Simulation summary

crystal & symmetry & functional & remark & result \\
\hline
rhombohedral Al2O3(0001)/cubic InP(111)A interface, lattice match 2 & - & r2SCAN+rVV10 with HSE06 band edges & - & valence band offset of the film with respect to the substrate -3.68 eV; conduction band offset of the film with respect to the substrate 3.14 eV \\
cubic LiBr(100)/cubic Ge(100) interface & - & r2SCAN+rVV10 with HSE06 band edges & - & valence band offset of the film with respect to the substrate -3.00 eV; conduction band offset of the film with respect to the substrate 2.46 eV \\
interface of In0.1875Al0.25Ga0.5625As0.3125Sb0.6875 with In0.1875Al0.5Ga0.3125As0.3125Sb0.6875 on a (001) GaAs0.25Sb0.75 substrate & - & HSE06 + spin-orbit coupling & - & valence band offset of the first layer with respect to the second layer 0.134 eV; calculated bandgap of the first layer 0.755 eV \\
Im-3m W(110) on Fm-3m MgO(100), fit 2 & - & r2SCAN+rVV10 & this method failed a lab check: work of separation & work of separation per unit area 0.868 J/m² \\
orthorhombic KO(110)/cubic Si(100) interface, lattice match 2 & - & r2SCAN+rVV10 with HSE06 band edges & - & valence band offset of the film with respect to the substrate -1.91 eV; conduction band offset of the film with respect to the substrate 1.21 eV \\
P21/m HfSe3(001) on Fd-3m Bi2Sn2O7(110) & - & r2SCAN+rVV10 with HSE06 band edges & - & valence band offset of the film with respect to the substrate 1.05 eV; conduction band offset of the film with respect to the substrate -1.63 eV \\
tetragonal Si3Ge(112) [diamond structure (110)] with a cubic NbRuSb(110) overlayer & - & r2SCAN+rVV10 & - & work of separation per unit area 2.52 J/m²; minimum distance across the interface d_min 2.45 angstrom; dipole-induced potential shift at the interface -1.02 eV \\
pyrochlore Lu2Sn2O7(110)/tetragonal CuGaS2(110) interface & - & r2SCAN+rVV10 with HSE06 band edges & - & valence band offset of the film with respect to the substrate -2.36 eV; conduction band offset of the film with respect to the substrate -0.0881 eV \\
tetragonal TeO2(100) contacted by orthorhombic W2C(010) & - & r2SCAN+rVV10 with HSE06 band edges & this method failed a lab check: a barrier's change between two metals on one substrate & n-SBH 1.97 eV; p-SBH 2.16 eV \\
SbSiTe3 & R-3, #148 & r2SCAN & - & misfit strain for the best symmetry-preserving match to Si(111) 6.2 %; misfit strain for the best simple symmetry-preserving match to Si(111) 6.2 %; in-plane strain for the best simple epitaxial match to the silicon (111) substrate 6.2 % \\
P4/nmm ThOTe(001) on I41/amd HfSiO4(110) & - & r2SCAN+rVV10 & - & work of separation per unit area 0.235 J/m²; minimum distance across the interface d_min 3.26 angstrom; dipole-induced potential shift at the interface -0.123 eV \\
monoclinic ScAl3N4(010) [wurtzite (11-20)] with an olivine-type Ca2GeO4(010) overlayer & - & r2SCAN+rVV10 & - & work of separation per unit area 1.51 J/m²; minimum distance across the interface d_min 1.79 angstrom; dipole-induced potential shift at the interface -0.837 eV \\
cubic GaAs(100) with a cubic FeS2(100) overlayer & - & r2SCAN+rVV10 & - & work of separation per unit area 1.23 J/m²; minimum distance across the interface d_min 2.38 angstrom; dipole-induced potential shift at the interface 0.287 eV \\
P63/mmc Zr(0001) on P63/mmc La(0001) & - & r2SCAN+rVV10 & - & work of separation per unit area 2.46 J/m²; minimum distance across the interface d_min 3.08 angstrom; contact potential difference (CPD) 1.00 eV \\
SrCa2O3 & Immm, #71 & r2SCAN & - & compression modulus 107 GPa \\
hexagonal La10Si8O3(10-10) with a tetragonal TiAlN2(001) [rock salt (100)] overlayer & - & r2SCAN+rVV10 & - & work of separation per unit area 1.59 J/m²; minimum distance across the interface d_min 2.61 angstrom; contact potential difference (CPD) -1.32 eV \\
interface of InGaSb (In fraction 0.25) with In0.0625Ga0.9375As0.5Sb0.5 on a (001) In0.8125Al0.1875As substrate & - & HSE06 + spin-orbit coupling & - & calculated bandgap of the first layer 0.455 eV \\
rhombohedral ZnPtF6(01-12)/hexagonal BaNiO3(10-10) interface & - & r2SCAN+rVV10 with HSE06 band edges & - & valence band offset of the film with respect to the substrate -2.32 eV; conduction band offset of the film with respect to the substrate -1.25 eV \\
tetragonal CuGaSe2(101) with a trigonal CaMg2N2(10-11) overlayer & - & r2SCAN+rVV10 & - & work of separation per unit area 0.800 J/m²; minimum distance across the interface d_min 1.90 angstrom; dipole-induced potential shift at the interface -1.58 eV \\
Tc in Ni at 600 K & - & r2SCAN & - & ΔG_seg at grain boundaries -0.197 eV; solute segregation energy at the strongest trapping site -0.314 eV; change in crystal volume due to one solute atom 4.16 Å^3 \\
cubic GaAs(110)/orthorhombic SrSnO3(001) interface & - & r2SCAN+rVV10 with HSE06 band edges & - & valence band offset of the film with respect to the substrate 3.61 eV; conduction band offset of the film with respect to the substrate 1.35 eV \\
fcc Al(110) with a tetragonal TiH2(101) overlayer & - & r2SCAN+rVV10 & - & work of separation per unit area 1.59 J/m²; minimum distance across the interface d_min 1.84 angstrom; contact potential difference (CPD) -0.0796 eV \\
tetragonal SrTiN2(001)/hexagonal Al5C3N(0001) interface & - & r2SCAN+rVV10 with HSE06 band edges & - & valence band offset of the film with respect to the substrate -0.589 eV; conduction band offset of the film with respect to the substrate -0.973 eV \\
orthorhombic Si2N2O(110) with a trigonal Se(10-10) overlayer, lattice match 3 & - & r2SCAN+rVV10 & - & work of separation per unit area 0.660 J/m²; minimum distance across the interface d_min 2.45 angstrom; dipole-induced potential shift at the interface -1.20 eV \\
SiSe & Cmc21 & HSE06 & - & calculated Eg (direct) 1.14 eV \\
cubic PbTiO3(100) with a cubic Ge(100) overlayer & - & r2SCAN+rVV10 & - & work of separation per unit area 1.42 J/m²; minimum distance across the interface d_min 1.99 angstrom; dipole-induced potential shift at the interface 0.785 eV \\
Fm-3m PbTe(100) on R-3m TlSbTe2(10-14) & - & r2SCAN+rVV10 with HSE06 band edges & - & valence band offset of the film with respect to the substrate -0.382 eV; conduction band offset of the film with respect to the substrate -0.108 eV \\
Cmcm Hf3AlN(001) on C2/c SrGa4O7(110) & - & r2SCAN+rVV10 & this method failed a lab check: work of separation & work of separation per unit area 2.54 J/m² \\
tetragonal FePd(001) with a tetragonal BaNb7O9(001) overlayer & - & r2SCAN+rVV10 & - & work of separation per unit area 2.18 J/m²; minimum distance across the interface d_min 1.98 angstrom; contact potential difference (CPD) -1.25 eV \\
MoSeTe/PtSSe heterobilayer & - & HSE06 with r2SCAN's spin-orbit shift & - & calculated bandgap of the bottom layer 2.11 eV; calculated bandgap of the top layer 1.59 eV \\
bcc W(100) with a tetragonal Ta2Se(001) overlayer, lattice match 3 & - & r2SCAN+rVV10 & - & work of separation per unit area 1.95 J/m²; minimum distance across the interface d_min 2.44 angstrom; contact potential difference (CPD) -0.706 eV \\
Mg0.125Zn0.875O/Mg0.125Cd0.125Zn0.75O on GaN(0001) & - & HSE06 + spin-orbit coupling & - & conduction band offset of the second layer with respect to the first layer -0.343 eV; calculated bandgap of the first layer 2.73 eV; calculated bandgap of the second layer 2.38 eV \\